Computed values

We ran r2SCAN+rVV10 on tetragonal (P42/nmc) HfO2:Al,H with Al at a cation-site fraction of 3.12% and H at an anion-site fraction of 1.56% (stress-free, Hf31AlO63H SQS supercell, one configuration) (remark: this method missed its lab check; the tetragonal cell is distorted, and is tetragonal only on average) and found that its energy relative to the polar Pca21 phase is 58.8 meV per formula unit.

We ran DFT-HSE06 on O_i near the m-ZrO2(001)/a-SiO2 interface (2.4 Å into the monoclinic ZrO2 from interface 1, bonded to 1 O at charge +2, bonded to 1 Si + 1 Zr at charge -2) (remark: one site in one model; the defect moves or rebonds away from this site) and found that its net spin moment (charge state +1) is 1 μB, its length of the O atom's shortest bond, to Si (charge state +1) is 1.597 Å, its intrinsic atomic orbital (IAO) charge of the O atom (charge state +1) is -0.88 e and its largest Hirshfeld spin of one atom, on O (charge state +1) is 0.78 μB.

We ran harmonic transition-state theory on RPBE//rev-vdW-DF2 on the reaction AlH3(N(CH3)3)* → AlH3* + N(CH3)3* on Mo(110) precovered with 2.3 (Cp) per nm² (slab area 1.75 × 10⁻¹⁴ cm² per cell) (remark: it may split as it lands; may be too fast, as any rise to the separated fragments isn't counted) and found that its log10 of the forward rate constant in s⁻¹ (200 °C) is 6.8, its log10 of the forward rate constant in s⁻¹ (300 °C) is 8.1 and its log10 of the forward rate constant in s⁻¹ (400 °C) is 8.9.

When Zn on Si's site in 3C-SiC (F-43m) (net spin 2 μB at charge 0 and 1 μB at charge -1) is calculated with DD-r2SCAN + one-dimensional multiphonon theory with HSE06 coupling (remark: the carrier changes its orbital on the way; from an extrapolated curve; such values missed their lab check badly, and real capture can be far faster), the direct multiphonon capture cross-section at 300 K (electron capture at charge 0) is 2.6e-22 cm².

When Ta substituting for Ge in ordered GeSe0.25S0.75 (P-1, no. 2) (ordered alloy phase, 2i site with 3 S in the first coordination shell, ⟨d⟩ = 2.44 Å, atoms exchanged with pure-element reservoirs) is calculated with DFT-HSE06 (remark: a hybrid suits this metal reservoir poorly; not checked against measurements), the formation energy with Fermi level in mid gap is 0.43 eV, the most stable charge with Fermi level in mid gap is 0.00 e, the formation energy with Fermi level at valence band top (charge +3) is -0.78 eV, the formation energy with Fermi level at valence band top (charge +2) is -0.68 eV, the formation energy with Fermi level at valence band top (charge +1) is -0.31 eV and the formation energy with Fermi level at valence band top (charge 0) is 0.43 eV.

We ran DFT-r2SCAN on an O atom (bonded to 2 In and 1 Ga; 3.28 Å from the defect) at an O vacancy (charge 0; the missing O was bonded to 4 In; nearest metals In at 1.6 Å, In at 2.2 Å, In at 2.2 Å, In at 2.6 Å and In at 3.6 Å) in amorphous In-Ga oxide (In:Ga = 2:1) (remark: not checked against measurements; a learned potential made the glass; with the core hole its sign may differ) and found that its initial-state O 1s binding-energy shift (relative to its element's mean in the defect-free film) is -0.43 eV and its initial-state O 1s binding-energy shift (relative to the same atom without the defect) is 0.12 eV.

We ran rev-vdW-DF2 on the splitting of Si3H8* into SiH3SiH2* and SiH3* on the silicon-terminated (10-12) face of NbSi2 already carrying 5.2 adsorbed iodine atoms per square nanometer (slab area 1.53 × 10⁻¹⁴ cm² per cell) (remark: not checked against measurements; an adsorbed state may be short-lived; the layer rearranges into a higher form than its reference, and a lower one may exist) and found that its reaction energy (each species adsorbed separately) is -1.01 eV.

We ran DFT-r2SCAN on an O atom (bonded to 1 In and 2 Zn at 1.93 to 2.03 Å) in amorphous indium-zinc oxide (1:3 In:Zn) (defect-free, melt-quenched sample 5) (remark: such values missed their lab check; a learned potential made the glass; the sign means little, as η is near 1) and found that its quadrupole coupling C_Q of ¹⁷O is -4.88 MHz and its field-gradient asymmetry η is 0.93.